| compound | symmetry | system | theory | result |
|---|---|---|---|---|
| MgZr3 | Pm-3m, no. 221 | (100) surface | BEEF-vdW, on RPBE's structures | adsorption energy of O by BEEF-vdW -3.50 eV |
| double perovskite tricalcium tellurate | - | (10-2) surface | DFT (r2SCAN) | ionization potential 4.94 eV |
| YSc2O4 | Cmcm, no. 63 | - | DFT (r2SCAN) | energy of formation -3.65 eV per atom |
| LiTaSiO5 | C2/c, no. 15 | - | hybrid DFT (HSE06) | calculated least direct gap 5.45 eV |
| BaZnO2 (barium zinc oxide) | P3121, no. 152 | - | DFT (r2SCAN) | energy of the cheapest swap of two unlike atoms 3.03 eV |
| DyRhO3 | Pnma | - | DFT (r2SCAN) | volume 11.4 Å³ per atom |
| NZP (sodium dizirconium tris(phosphate)) | - | - | DFT (r2SCAN) | net moment 0.00 μB per atom |
| ZnInPS | R3m, no. 160 | - | B3LYP | net moment 0.00 μB per atom |